Relaxed structures from a DFT study of interstitial O near the interface of Al2O3 on cation-terminated In0.5Ga0.5As(001)

They can include metastable forms and reference structures, such as a clean host or a free molecule. Learned potentials proposed many of the starting structures, and made any amorphous part.

A periodic cell (Al58As48Ga28H2In28O99, charge +2), relaxed in r2SCAN:
263
Lattice="11.849 0 0 0 11.7451 0 0.4268 0.5867 31.418" pbc="T T T"
Ga 9.14 3.19 0.051
O 7.9 10.638 0.104
Ga 2.63 3.274 0.235
In 11.435 6.658 0.282
In 6.141 0.081 0.429
Ga 8.755 9.149 0.777
Ga 2.935 9.191 0.841
As 4.277 4.766 1.471
As 7.549 1.976 1.553
As 10.281 4.725 1.632
As 7.449 7.259 1.652
As 1.596 1.59 1.847
As 1.516 7.537 1.839
As 4.477 10.614 2.016
As 9.717 10.345 2.7
In 11.868 3.236 3.116
In 5.82 3.353 3.056
In 5.882 8.711 3.149
Ga 8.856 5.979 3.228
Ga 3.033 6.079 3.183
Ga 8.739 0.792 3.328
Ga 2.977 0.266 3.384
In 11.889 8.991 3.494
As 7.992 9.85 4.369
O 7.463 11.6 4.512
As 4.391 1.813 4.646
As 1.697 4.577 4.622
As 7.492 4.586 4.702
As 10.323 1.913 4.767
As 10.312 7.343 4.762
As 4.287 7.51 4.759
As 1.662 10.523 4.814
In 6.032 0.442 6.114
In 11.869 0.292 6.185
Ga 3.029 3.188 6.182
In 0.169 5.996 6.218
In 5.972 6.088 6.204
Ga 3.041 9.061 6.238
Ga 8.941 3.271 6.252
Ga 9.101 8.826 6.349
As 4.523 10.538 7.55
As 1.676 1.717 7.634
As 10.334 10.503 7.646
As 7.649 1.725 7.679
As 4.388 4.622 7.661
As 10.355 4.645 7.713
As 7.574 7.518 7.712
As 1.688 7.574 7.661
Ga 3.099 0.247 9.059
Ga 3.055 6.109 9.125
In 11.937 9.045 9.142
In 6.012 9.07 9.148
Ga 8.978 0.211 9.151
In 11.945 3.148 9.178
In 6.012 3.184 9.151
Ga 8.997 6.104 9.172
As 1.71 10.54 10.528
As 4.412 1.706 10.572
As 10.349 1.666 10.61
As 1.673 4.688 10.584
As 7.626 4.656 10.599
As 4.43 7.553 10.578
As 10.354 7.571 10.611
As 7.615 10.515 10.606
Ga 3.043 3.213 12.01
Ga 9.002 3.196 12.049
Ga 3.023 9.026 11.983
In 6.055 0.293 12.065
In 6.058 6.136 12.107
In 11.954 6.127 12.128
Ga 8.976 9.026 12.064
In 11.975 11.964 12.094
As 4.405 10.488 13.368
As 1.669 1.812 13.487
As 7.638 1.799 13.514
As 4.424 4.64 13.491
As 10.338 10.468 13.507
As 10.37 4.621 13.561
As 1.682 7.647 13.559
As 7.664 7.581 13.593
Ga 3.09 12.014 14.751
Ga 9.017 0.284 14.899
Ga 3.071 6.12 14.937
In 6.002 9.138 14.918
In 5.98 3.195 15.031
In 11.949 3.208 15.127
Ga 9.033 6.058 15.079
In 11.824 8.986 15.094
As 1.626 10.709 16.204
As 4.51 1.465 16.333
As 7.479 10.772 16.304
As 4.512 7.559 16.384
As 10.388 1.57 16.501
As 7.66 4.546 16.532
As 1.786 4.718 16.483
As 10.39 7.433 16.689
Ga 2.922 9.064 17.405
Ga 8.78 9.126 17.5
Ga 3.091 2.92 17.62
In 6.445 6.458 17.793
In 0.459 0.488 18.026
Ga 8.904 2.824 18
O 1.536 8.024 18.136
In 6.106 0.408 18.286
In 0.517 6.206 18.3
O 7.395 8.184 18.385
O 1.64 2.142 18.571
O 7.875 1.508 18.918
O 4.362 3.356 18.924
H 9.68 3.717 19.002
O 2.834 10.043 19.073
O 8.771 10.189 19.114
O 3.396 6.052 19.491
O 4.353 0.728 19.584
Al 1.37 9.006 19.575
O 5.753 10.281 19.656
O 0.764 4.652 19.751
Al 4.605 4.865 19.767
O 6.098 5.855 19.781
Al 7.245 9.325 19.751
O 11.518 9.361 19.815
O 11.695 11.785 19.954
Al 1.184 2.98 20.056
Al 10.218 10.672 20.117
Al 4.063 10.813 20.128
O 11.83 6.992 20.461
Al 4.407 2.273 20.558
Al 8.052 1.502 20.739
O 11.499 2.53 20.801
O 6.311 2.228 20.885
O 2.295 8.348 20.934
Al 3.137 6.846 20.976
O 9.614 0.522 21.108
O 2.635 2.959 21.072
Al 0.508 5.545 21.234
O 7.233 8.244 21.19
Al 6.239 6.746 21.344
Al 11.04 8.373 21.325
O 4.792 4.054 21.355
O 9.629 9.584 21.415
O 8.604 3.129 21.484
Al 11.461 0.877 21.621
O 3.228 10.646 21.783
Al 10.334 3.318 21.92
Al 6.746 3.723 21.884
O 7.383 11.954 21.915
O 2.171 5.694 21.981
O 4.591 6.965 21.969
O 4.341 1.23 22.155
O 11.01 4.937 22.216
O 6.973 5.472 22.341
O 1.286 0.951 22.371
Al 3.114 4.107 22.415
O 9.932 7.423 22.459
Al 8.532 8.59 22.489
O 0.371 9.088 22.513
Al 2.19 9.279 22.451
Al 6.022 1.127 22.588
Al 9.015 11.522 22.798
Al 2.911 12.134 22.794
O 10.896 11.486 23.041
O 11.052 2.351 23.231
O 6.554 2.739 23.343
Al 10.334 6.057 23.463
O 1.65 3.776 23.596
O 2.918 8.13 23.619
O 4.197 4.784 23.676
O 8.591 9.998 23.673
Al 1.085 2.089 23.77
Al 3.847 6.592 23.769
O 7.639 7.72 23.829
Al 11.844 10.26 23.807
O 8.862 1.205 23.944
Al 7.337 6.014 24.018
O 1.829 10.366 24.057
O 9.006 5.205 24.22
O 2.84 1.314 24.335
O 6.192 0.506 24.369
O 11.797 6.391 24.431
Al 7.357 1.823 24.588
Al 1.23 5.135 24.711
O 5.31 6.826 24.726
Al 10.359 1.693 24.861
Al 2.445 9.016 25.078
Al 8.216 8.969 25.093
O 12.134 1.478 25.219
Al 5.087 4.702 25.21
O 6.853 4.821 25.235
O 11.069 9.592 25.243
O 2.674 5.967 25.25
O 6.395 9.576 25.391
O 9.51 7.599 25.546
Al 8.584 4.165 25.678
Al 11.446 7.802 25.683
Al 3.742 1.495 25.843
O 10.272 3.369 25.762
Al 6.108 11.256 25.829
O 4.677 3.061 25.939
Al 5.435 8.184 25.866
O 7.856 2.549 26.073
O 1.291 8.344 26.202
O 3.772 8.795 26.202
O 9.794 0.518 26.252
O 1.071 4.337 26.302
O 4.611 11.839 26.541
O 8.632 9.721 26.709
Al 10.326 10.532 26.696
Al 0.782 1.089 26.825
O 4.583 5.389 26.89
Al 2.659 5.144 26.999
O 11.178 6.623 27.049
Al 9.414 6.682 27.041
O 2.442 1.528 27.092
Al 11.449 3.7 27.06
O 6.611 7.504 27.071
O 12.126 11.225 27.095
O 8.789 5.055 27.234
O 6.981 12.062 27.197
Al 8.497 1.276 27.319
Al 2.634 8.124 27.569
Al 4.913 3.694 27.694
O 11.6 2.113 27.874
O 1.954 6.482 27.986
Al 7.669 8.845 28.032
Al 5.636 6.352 28.09
O 3.16 3.849 28.193
O 10.851 9.489 28.236
Al 5.444 12.142 28.323
O 6.328 4.625 28.449
Al 12.139 6.259 28.44
O 4.198 7.592 28.386
O 4.965 2.128 28.45
O 8.906 2.659 28.527
O 8.903 7.481 28.468
O 6.115 9.728 28.48
Al 12.236 10.453 28.638
Al 3.14 2.006 28.697
Al 8.071 4.213 28.665
O 11.752 4.549 28.667
O 1.985 9.552 28.682
O 9.256 12.042 28.786
O 3.738 11.941 29.146
Al 10.507 1.495 29.181
Al 5.225 8.567 29.424
Al 10.024 8.5 29.465
O 8.462 9.499 29.563
O 6.199 7.101 29.723
O 11.456 7.222 29.697
Al 3.076 10.481 29.728
Al 8.078 11.17 29.744
O 1.77 2.203 29.846
O 11.738 11.815 29.767
O 6.536 12.063 29.817
Al 0.64 3.58 29.965
O 8.348 4.737 30.385
O 10.913 2.714 30.555
O 4.207 9.386 30.585
H 4.128 3.157 30.759
O 1.478 4.636 31.082
O 10.481 8.884 31.219
O 2.166 10.791 31.218
In 1.075 0.805 31.294
In 6.882 6.076 31.347

A periodic cell (Al58As48Ga28H2In28O99, charge +2), relaxed in r2SCAN:
263
Lattice="11.849 0 0 0 11.7451 0 0.4268 0.5867 31.418" pbc="T T T"
In 0.549 0.119 0.015
Ga 9.143 3.191 0.001
O 7.954 10.63 0.12
Ga 2.701 3.317 0.207
In 11.463 6.626 0.252
In 6.206 0.045 0.484
Ga 2.971 9.169 0.844
Ga 9.031 9.323 0.854
As 7.694 1.924 1.526
As 4.418 4.749 1.503
As 10.31 4.715 1.638
As 7.589 7.471 1.734
As 1.757 1.662 1.822
As 1.587 7.464 1.811
As 10.677 10.804 1.825
As 4.498 10.589 2.038
Ga 9.154 0.54 2.98
In 5.976 3.28 3.034
In 0.066 3.178 3.091
Ga 3.063 6.003 3.168
Ga 8.93 6.059 3.226
In 5.87 8.715 3.268
In 0.147 9.122 3.29
Ga 3.064 0.324 3.392
O 7.858 11.074 3.467
As 1.675 4.571 4.631
As 4.514 1.802 4.697
As 10.322 1.826 4.708
As 7.553 4.63 4.682
As 10.337 7.584 4.651
As 4.228 7.461 4.784
As 1.729 10.537 4.798
As 7.314 10.19 4.888
In 11.907 0.29 6.142
In 0.119 6.103 6.112
Ga 3.066 3.19 6.162
Ga 8.941 3.223 6.175
In 5.989 6.096 6.179
Ga 9.028 8.974 6.227
In 5.974 0.276 6.252
Ga 3.023 9.052 6.258
As 1.682 1.731 7.622
As 10.333 4.684 7.612
As 10.332 10.543 7.622
As 7.62 1.73 7.66
As 4.39 4.651 7.658
As 1.644 7.574 7.664
As 7.584 7.575 7.658
As 4.388 10.534 7.698
Ga 8.981 0.246 9.128
Ga 3.015 0.271 9.147
In 6.01 3.197 9.133
In 11.932 3.2 9.103
Ga 3.036 6.117 9.125
Ga 8.983 6.122 9.123
In 11.904 9.065 9.122
In 6.002 9.058 9.154
As 4.393 1.745 10.583
As 10.342 1.731 10.578
As 1.646 4.697 10.575
As 7.608 4.688 10.581
As 4.399 7.569 10.589
As 10.325 7.59 10.592
As 7.609 10.536 10.586
As 1.631 10.552 10.576
Ga 3.025 3.235 12.032
Ga 8.993 3.231 12.044
Ga 2.991 9.04 12.003
In 6.048 0.309 12.055
In 11.922 0.268 12.112
In 11.933 6.147 12.119
In 6.041 6.151 12.107
Ga 8.955 9.046 12.066
As 4.382 10.52 13.358
As 1.64 1.839 13.499
As 7.621 1.826 13.502
As 4.401 4.671 13.502
As 10.302 10.5 13.516
As 10.346 4.657 13.565
As 7.644 7.6 13.591
As 1.654 7.656 13.568
Ga 3.071 0.288 14.77
Ga 8.985 0.315 14.924
In 5.98 9.163 14.916
In 5.973 3.218 15.037
Ga 3.05 6.139 14.969
In 11.926 3.237 15.144
Ga 9.016 6.089 15.106
In 11.8 9.011 15.101
As 1.602 10.727 16.21
As 4.503 1.488 16.329
As 7.443 10.796 16.31
As 4.5 7.587 16.387
As 10.37 1.598 16.511
As 7.642 4.567 16.544
As 1.768 4.727 16.503
As 10.382 7.461 16.701
Ga 2.91 9.087 17.416
Ga 8.761 9.148 17.514
Ga 3.083 2.923 17.65
In 6.423 6.476 17.817
In 0.442 0.498 18.047
Ga 8.888 2.841 18.031
O 1.529 8.042 18.138
In 6.097 0.421 18.329
In 0.543 6.213 18.358
O 7.381 8.201 18.392
O 1.629 2.146 18.583
O 7.871 1.513 18.929
O 4.361 3.357 18.933
H 9.66 3.749 19.018
O 2.828 10.06 19.078
O 8.76 10.209 19.112
O 3.375 6.041 19.498
O 4.34 0.733 19.586
Al 1.369 9.021 19.586
O 5.751 10.296 19.666
O 0.756 4.638 19.777
Al 4.592 4.862 19.788
O 6.081 5.857 19.789
Al 7.243 9.334 19.774
O 11.514 9.357 19.814
O 11.69 11.783 19.964
Al 1.176 2.969 20.083
Al 10.213 10.672 20.131
Al 4.057 10.819 20.148
O 11.825 6.975 20.458
Al 4.405 2.268 20.588
Al 8.042 1.495 20.761
O 11.484 2.523 20.809
O 6.302 2.224 20.889
O 2.295 8.341 20.929
Al 3.124 6.833 20.992
O 9.603 0.511 21.112
O 2.634 2.946 21.083
O 7.219 8.237 21.193
Al 0.49 5.531 21.264
Al 11.033 8.361 21.325
O 4.78 4.043 21.369
Al 6.229 6.737 21.364
O 9.613 9.555 21.392
O 8.595 3.118 21.497
Al 11.452 0.878 21.652
O 3.223 10.631 21.786
Al 10.323 3.309 21.943
Al 6.741 3.708 21.91
O 7.372 11.941 21.918
O 2.157 5.68 21.99
O 4.579 6.943 21.974
O 4.337 1.199 22.165
O 10.988 4.929 22.236
O 1.288 0.943 22.381
Al 3.102 4.097 22.435
O 6.955 5.458 22.354
O 9.933 7.41 22.455
Al 8.53 8.572 22.49
O 0.372 9.073 22.502
Al 2.191 9.26 22.457
Al 6.013 1.095 22.623
Al 9.01 11.513 22.81
Al 2.903 12.106 22.824
O 10.893 11.456 23.023
O 11.047 2.321 23.231
O 6.545 2.709 23.355
Al 10.305 6.057 23.492
O 1.64 3.763 23.598
O 2.917 8.113 23.62
O 4.197 4.759 23.694
O 8.592 9.982 23.66
Al 1.089 2.075 23.789
Al 3.846 6.571 23.806
O 7.646 7.707 23.823
Al 11.844 10.241 23.805
O 8.866 1.19 23.946
Al 7.281 6.015 24.047
O 1.834 10.353 24.048
O 8.974 5.197 24.229
O 6.204 0.475 24.385
O 2.838 1.294 24.357
O 11.793 6.38 24.426
Al 7.361 1.798 24.606
Al 1.221 5.127 24.72
O 5.34 6.831 24.705
Al 10.35 1.691 24.892
Al 2.445 8.999 25.083
Al 8.218 8.956 25.087
O 12.13 1.467 25.225
Al 5.078 4.62 25.23
O 6.831 4.786 25.24
O 2.67 5.961 25.242
O 11.063 9.569 25.226
O 6.402 9.56 25.384
O 9.517 7.58 25.534
Al 8.574 4.157 25.691
Al 11.447 7.786 25.69
O 10.277 3.372 25.768
Al 3.738 1.45 25.88
Al 5.443 8.174 25.872
Al 6.124 11.234 25.862
O 4.674 3.009 25.964
O 7.868 2.537 26.071
O 1.288 8.33 26.202
O 3.774 8.764 26.198
O 9.789 0.514 26.268
O 1.078 4.315 26.299
O 4.616 11.8 26.551
O 8.634 9.713 26.686
Al 10.325 10.52 26.686
Al 0.783 1.057 26.828
O 4.571 5.353 26.883
Al 2.662 5.111 27.009
O 11.179 6.583 27.039
Al 9.415 6.669 27.038
O 12.138 11.182 27.043
O 2.439 1.487 27.12
Al 11.459 3.679 27.075
O 6.611 7.482 27.066
O 8.761 5.06 27.23
O 6.992 12.061 27.218
Al 8.502 1.294 27.364
Al 2.644 8.099 27.576
Al 4.9 3.661 27.731
O 11.602 2.085 27.864
O 1.961 6.459 27.973
Al 7.665 8.85 28.019
Al 5.635 6.335 28.099
O 3.145 3.812 28.205
O 10.855 9.467 28.209
Al 12.149 6.224 28.431
O 4.207 7.561 28.39
O 6.087 9.724 28.423
Al 5.46 12.103 28.364
O 4.961 2.094 28.477
O 8.843 2.685 28.538
O 6.303 4.622 28.465
O 8.899 7.478 28.453
Al 0.409 10.418 28.595
Al 3.131 1.95 28.745
Al 8.051 4.241 28.683
O 11.79 4.513 28.676
O 2.002 9.525 28.676
O 9.28 12.065 28.815
Al 10.609 1.417 29.213
O 3.75 11.905 29.153
Al 5.232 8.568 29.407
Al 10.018 8.487 29.451
O 8.462 9.51 29.519
O 6.223 7.121 29.726
O 11.473 7.202 29.669
Al 3.069 10.464 29.748
O 11.807 11.78 29.698
Al 8.117 11.173 29.776
O 1.778 2.146 29.921
O 6.55 12.016 29.855
Al 0.685 3.549 29.993
O 8.387 4.826 30.376
O 10.941 2.696 30.549
O 4.224 9.372 30.578
H 4.191 3.268 30.681
O 1.522 4.649 31.075
O 10.461 8.797 31.192
O 2.191 10.765 31.246
In 7.007 6.238 31.393

A periodic cell (Al58As48Ga28H2In28O99, charge +1, net moment 1 μB), relaxed in r2SCAN:
263
Lattice="11.849 0 0 0 11.7451 0 0.4268 0.5867 31.418" pbc="T T T"
In 0.435 0.127 0.048
Ga 9.131 3.183 0.055
O 7.863 10.609 0.121
Ga 2.659 3.285 0.207
In 11.442 6.659 0.27
In 6.136 0.079 0.444
Ga 8.942 9.284 0.84
Ga 2.914 9.195 0.862
As 4.345 4.783 1.462
As 7.597 1.939 1.565
As 10.302 4.724 1.635
As 7.559 7.376 1.669
As 1.679 1.635 1.819
As 1.527 7.521 1.852
As 4.466 10.624 2.024
As 10.373 10.813 2.061
In 5.891 3.357 3.035
In 0.09 3.244 3.094
Ga 8.918 0.714 3.25
Ga 8.906 6.029 3.227
Ga 3.074 6.08 3.166
In 5.914 8.758 3.157
Ga 3.002 0.315 3.392
In 11.887 9.128 3.37
As 8 9.916 4.334
O 7.537 11.683 4.447
As 4.438 1.852 4.643
As 1.724 4.614 4.628
As 7.542 4.614 4.692
As 4.315 7.523 4.749
As 10.345 7.476 4.703
As 10.384 1.926 4.753
As 1.702 10.533 4.803
In 6.101 0.475 6.071
In 0.18 6.09 6.15
In 11.919 0.308 6.166
Ga 3.061 3.219 6.173
Ga 8.991 3.287 6.22
In 6.009 6.112 6.181
Ga 3.082 9.088 6.223
Ga 9.089 8.909 6.307
As 4.57 10.573 7.528
As 1.713 1.741 7.629
As 10.364 10.537 7.638
As 7.696 1.75 7.668
As 4.423 4.652 7.655
As 10.396 4.698 7.668
As 7.608 7.547 7.695
As 1.72 7.604 7.65
Ga 3.135 0.267 9.04
Ga 9.014 0.235 9.141
In 6.042 3.2 9.129
In 11.969 3.189 9.138
Ga 3.08 6.133 9.11
Ga 9.027 6.125 9.145
In 6.041 9.093 9.124
In 11.959 9.067 9.122
As 1.735 10.561 10.517
As 4.44 1.727 10.566
As 10.381 1.705 10.595
As 1.697 4.707 10.575
As 7.652 4.676 10.584
As 4.455 7.58 10.568
As 10.377 7.592 10.601
As 7.643 10.534 10.596
Ga 3.062 3.228 12.001
Ga 9.022 3.215 12.038
Ga 3.041 9.044 11.972
In 11.995 0.241 12.074
In 6.075 0.305 12.053
In 11.972 6.142 12.114
In 6.076 6.15 12.088
Ga 8.995 9.041 12.054
As 4.421 10.504 13.366
As 1.687 1.826 13.485
As 7.655 1.813 13.509
As 4.441 4.657 13.487
As 10.356 10.488 13.499
As 10.385 4.639 13.559
As 7.679 7.593 13.588
As 1.698 7.659 13.555
Ga 3.1 0.277 14.752
Ga 9.024 0.292 14.895
Ga 3.08 6.128 14.935
In 6.01 9.143 14.913
In 5.991 3.202 15.025
In 11.956 3.215 15.121
Ga 9.043 6.07 15.076
In 11.833 8.995 15.085
As 1.633 10.714 16.208
As 4.516 1.477 16.336
As 7.484 10.778 16.304
As 4.516 7.567 16.388
As 10.39 1.58 16.502
As 7.668 4.552 16.533
As 1.791 4.724 16.485
As 10.399 7.443 16.69
Ga 2.919 9.065 17.413
Ga 8.777 9.126 17.5
Ga 3.085 2.921 17.625
In 6.44 6.453 17.799
In 0.45 0.487 18.028
Ga 8.899 2.824 18.007
O 1.535 8.023 18.145
In 6.099 0.406 18.289
In 0.521 6.201 18.311
O 7.395 8.179 18.388
O 1.632 2.14 18.576
O 7.867 1.507 18.923
O 4.351 3.35 18.935
H 9.671 3.712 19.016
O 2.829 10.039 19.086
O 8.764 10.186 19.117
O 3.375 6.039 19.505
O 4.346 0.72 19.593
Al 1.367 9.004 19.585
O 5.746 10.273 19.662
O 0.746 4.64 19.761
Al 4.589 4.858 19.78
O 6.08 5.851 19.787
Al 7.24 9.317 19.756
O 11.514 9.353 19.826
O 11.684 11.779 19.957
Al 1.171 2.97 20.065
Al 10.21 10.662 20.125
Al 4.058 10.806 20.142
O 11.816 6.978 20.467
Al 4.396 2.265 20.569
Al 8.039 1.492 20.745
O 11.488 2.519 20.813
O 6.298 2.22 20.892
O 2.284 8.339 20.945
Al 3.118 6.832 20.992
O 9.601 0.51 21.112
O 2.621 2.946 21.081
Al 0.485 5.53 21.247
O 7.218 8.231 21.191
Al 11.028 8.359 21.332
O 4.775 4.043 21.367
Al 6.221 6.735 21.356
O 9.614 9.564 21.412
O 8.591 3.116 21.494
Al 11.449 0.864 21.632
O 3.219 10.634 21.797
Al 10.32 3.302 21.936
Al 6.733 3.708 21.901
O 7.368 11.941 21.914
O 2.149 5.678 21.992
O 4.573 6.947 21.981
O 4.328 1.218 22.165
O 10.986 4.924 22.229
O 1.274 0.937 22.382
Al 3.094 4.092 22.43
O 6.951 5.457 22.352
O 9.918 7.408 22.464
Al 8.518 8.572 22.492
O 0.359 9.069 22.519
Al 2.178 9.265 22.467
Al 6.009 1.107 22.599
Al 9.002 11.506 22.802
Al 2.899 12.123 22.811
O 10.883 11.461 23.035
O 11.035 2.33 23.242
O 6.542 2.716 23.353
Al 10.303 6.044 23.481
O 1.628 3.758 23.603
O 2.901 8.111 23.632
O 4.18 4.762 23.693
O 8.571 9.98 23.67
Al 1.067 2.07 23.788
Al 3.827 6.571 23.795
O 7.623 7.703 23.828
Al 11.826 10.239 23.816
O 8.851 1.184 23.946
Al 7.291 6.003 24.038
O 1.811 10.344 24.069
O 8.972 5.19 24.231
O 6.183 0.477 24.37
O 2.82 1.299 24.352
O 11.774 6.373 24.438
Al 7.344 1.794 24.598
Al 1.206 5.118 24.723
O 5.301 6.816 24.73
Al 10.335 1.679 24.883
Al 2.42 8.992 25.095
Al 8.19 8.952 25.093
O 12.112 1.454 25.23
Al 5.058 4.659 25.236
O 6.82 4.795 25.244
O 11.04 9.568 25.24
O 2.651 5.95 25.255
O 6.367 9.555 25.388
O 9.488 7.577 25.552
Al 8.557 4.147 25.691
Al 11.42 7.78 25.7
O 10.252 3.357 25.771
Al 6.086 11.235 25.839
Al 3.71 1.47 25.875
Al 5.408 8.169 25.883
O 4.644 3.034 25.964
O 7.84 2.529 26.073
O 1.262 8.324 26.215
O 3.743 8.768 26.218
O 9.764 0.501 26.263
O 1.051 4.312 26.307
O 4.583 11.809 26.538
O 8.6 9.705 26.7
Al 10.296 10.51 26.697
Al 0.754 1.056 26.839
O 4.548 5.364 26.907
Al 2.632 5.115 27.019
Al 9.389 6.658 27.05
O 2.41 1.497 27.119
Al 11.431 3.673 27.077
O 11.152 6.58 27.053
O 6.576 7.484 27.08
O 12.101 11.189 27.085
O 8.748 5.04 27.241
O 6.954 12.051 27.199
Al 8.47 1.266 27.345
Al 2.604 8.105 27.595
Al 4.872 3.666 27.731
O 11.568 2.08 27.874
O 1.926 6.459 27.99
Al 7.634 8.834 28.033
Al 5.605 6.338 28.117
O 3.117 3.817 28.216
O 10.821 9.456 28.217
Al 5.418 12.104 28.342
O 4.166 7.571 28.41
O 4.926 2.093 28.466
O 8.856 2.653 28.535
O 6.29 4.611 28.469
Al 12.113 6.217 28.45
O 8.868 7.463 28.466
O 6.067 9.722 28.457
Al 12.2 10.427 28.639
Al 3.095 1.954 28.75
Al 8.038 4.209 28.688
O 11.751 4.504 28.681
O 1.948 9.531 28.706
O 9.226 12.035 28.802
O 3.716 11.903 29.145
Al 10.513 1.448 29.204
Al 5.19 8.572 29.432
Al 9.991 8.48 29.462
O 8.433 9.49 29.538
O 6.183 7.117 29.732
O 11.422 7.186 29.69
O 11.709 11.783 29.748
Al 3.018 10.481 29.766
Al 8.06 11.152 29.77
O 6.514 12.039 29.828
O 1.734 2.125 29.917
Al 0.648 3.531 29.991
O 8.353 4.76 30.391
O 10.898 2.688 30.563
O 4.173 9.388 30.594
H 4.153 3.211 30.699
O 1.493 4.631 31.062
O 10.484 8.867 31.183
O 2.132 10.8 31.26
In 6.959 6.177 31.376
